Mo self-diffusion along the Σ5 (210)[001] symmetric tilt grain boundary in bcc Mo; RPBE (remark: the same calculation in r2SCAN missed its lab check); vacancy formation energy of Mo 0.51 eV